Computed values

Q: What does r²SCAN give for ScTaRu (space group Cmcm)?
A: The states at the Fermi level is 0.81 per eV per atom.

Task: estimate the HSE result for CuCoS4 (space group P21/c).
Answer: calculated band gap 0.00 eV

Task: estimate the r²SCAN+U+rVV10 result for Rb₂CuCl₃F (space group Amm2).
Answer: nearest neighbours (Cu–F) 1.91 Å, nearest neighbours (Cu–Cl) 2.24 Å and nearest neighbours (Rb–F) 2.91 Å

Q: What does r²SCAN give for Y₂Rh₃Ir₂B₄ (space group Fmmm)?
A: The nearest neighbours (Rh–B) is 2.11 Å, the nearest neighbours (Ir–B) is 2.21 Å and the nearest neighbours (Y–B) is 2.98 Å.

Task: estimate the r²SCAN shifted to the HSE06 gap result for cubic CdO2 (space group Pa-3).
Answer: refractive index at long wavelengths 1.90, electronic permittivity 3.60, refractive index at 589 nm 1.95, Abbe number 22, onset of direct absorption at 1 per μm 3.24 eV and calculated onset above band gap 0.08 eV

Task: estimate the r²SCAN result for Er4Ni2InGe4 (space group C2/m).
Answer: electrons per atom (filled shells, In 5p) 2.1, band centre from the Fermi level (filled shells, In 5p) -3.14 eV, electrons per atom (filled shells, Ge 4s) 1.3, band centre from the Fermi level (filled shells, Ge 4s) -9.07 eV, electrons per atom (filled shells, Ge 4p) 3.1 and band centre from the Fermi level (filled shells, Ge 4p) -3.07 eV

Q: What does r²SCAN+rVV10 give for LiHgInBr₄ (space group C2/m)?
A: The formation energy is -0.95 eV/atom.

Task: estimate the r²SCAN+SOC result for Ca₄SbBr₅ (space group C2/m).
Answer: valence spin splitting 0.00 meV, valence spin splitting coefficient α 0.00 eV Å, conduction spin splitting 0.00 meV and conduction spin splitting coefficient α 0.00 eV Å